V_O in a-Ga-Zn-O (Ga:Zn = 1:2), average over 9 sites with 1 Ga + 2 Zn around the O site, E_F at the CBM, relative to ½O2 by HSE06 (remark: a learned potential made the glass; not checked against measurements) -> formation energy in charge state +2 4.17 eV
the gas-phase dissociative electron attachment e⁻ + AlHMe → AlH⁻ + CH3 by PBE0-D3(BJ)//ωB97X-D3(BJ) (remark: not checked against measurements) -> thermochemical threshold at 0 K 1.74 eV
(001) silicon with a SiO2 overlayer, Si dangling bond (backed by three Si, a model of the Pb1 centre) with added S near the interface, distance from interface 2 into the Si: 0.7 Å by TASK (remark: one site in one model; one charge is only metastable; a lower structure may be missing; the passivant also bonds to other atoms; the same calculation in HSE06 missed its lab check) -> trap energy E_T − E_V for the +1/0 transition, referenced to the Si valence band -0.22 eV
SiOC(CH3)(CHC(CH3)(O)) surface species on Ni(111) by rev-vdW-DF2 -> net adsorbate charge (Bader partitioning of the electron density) -0.04 e, work function change upon adsorption at one adsorbate per 0.85 nm² -0.90 eV, highest adsorbate normal-mode frequency (harmonic approximation) 3047 cm⁻¹
reactant complex of the gas-phase reaction Al(CH3CH(CH3)O)(CH3)2 + B(OH)(OSiH3)2 → Al(OB(OSiH3)2)(CH3CH(CH3)O)(CH3) + CH4, singlet; second reactant: a molecular model of boron's hydroxyl; surface modeled: silica by PBE0-D3(BJ)//ωB97X-D3(BJ) (remark: not checked against measurements) -> relative enthalpy ΔH at 298 K (isolated reactants taken as zero) -123.3 kJ mol⁻¹
In at the Mo(001)/TiN(001) coincidence interface, solute on an Mo site 1.8 Å from the interface, one per 0.79 nm², 8:9 cell match, 45° rotation, TiN strain -0.7% and -0.7% by r²SCAN (remark: not checked against measurements; an idealized interface, with no sites tried inside the TiN) -> segregation energy relative to a substitutional site in bulk Mo (negative = favorable segregation) -1.37 eV
Et2S adsorbed on bare Cu(111), adsorbed without dissociation, 1.14/nm² by r2SCAN+rVV10 (remark: this method missed its lab check) -> binding energy to the surface (negative if bound) -1.27 eV
fcc Rh(111)/Rh(111) interface with 3.6 × 10¹⁴ Si atoms/cm² between the two sides, written bottom/top, close-packed rows ∥, the two leads aligned with each other by r²SCAN (remark: this method missed its lab check; an idealized interface; it has moments that may be an artifact; a lower structure may exist) -> work of separation for the easiest cleavage plane 4.18 J m⁻²
alpha-quartz silicon dioxide, C_{O}-N_{O}, charge 0, spin 1/2, about C1 symmetry, nucleus: N with 1 C at 1.45 Å and 2 Si at 1.75 to 1.76 Å, part of the defect, 1.45 Å from the atom with the most spin by r2SCAN on HSE06 geometries -> ¹⁴N quadrupole coupling constant e²qQ/h 3.12 MHz, Voronoi spin population of the atom 0.171 electrons
insertion reaction ZrF4 + SiH2 → Zr(SiH2F)F3 in the gas phase by ωB97M-V//ωB97X-D3(BJ) (remark: this method missed its lab check on transition metals' reaction enthalpies) -> heat of reaction ΔH at 298 K -106.4 kJ mol⁻¹, reaction Gibbs energy Δ_rG at 100 °C and 1 bar -58.0 kJ mol⁻¹, reaction Gibbs energy Δ_rG at 200 °C and 1 bar -44.1 kJ mol⁻¹, reaction Gibbs energy Δ_rG at 300 °C and 1 bar -30.1 kJ mol⁻¹, reaction Gibbs energy Δ_rG at 400 °C and 1 bar -16.1 kJ mol⁻¹
H2O2-mediated oxidation of the silicon model compound SiH2(SiH3)–H at the Si–H bond in aqueous solution, concerted oxidation with 3 additional explicit waters, etchant concentration 1 mol L⁻¹ by DLPNO-CCSD(T)/CBS//B3LYP-D4 plus ωB97M-V/SMD solvation (remark: this method missed its lab check) -> Gibbs free energy of the reactant complex relative to the separated reactants at 25 °C 31.5 kJ mol⁻¹, ΔG_TS vs. isolated reactants (Si–O + H–O formation, Si–H + O–O scission, T = 25 °C) 148.1 kJ mol⁻¹, ΔG_PC relative to isolated reactants (T = 25 °C) -396.9 kJ mol⁻¹
a-HfO2 with an OH site density of 6.7 sites/nm², (cyclopentadienyl)tris(dimethylamido)hafnium adsorbed on a full inhibitor layer of HCOOH (bound by HCOOH + OH* → CHO2* + H2O; 6.7 per nm²), surface cell area 1.19 nm², p = 10 Pa by transition-state theory on ωB97M-V//r2SCAN+rVV10 (remark: not checked against measurements; one patch of a glass that a learned potential made; with estimated vibrations) -> lg θ_eq for molecular adsorption at 250 °C, with no reactions considered -4.8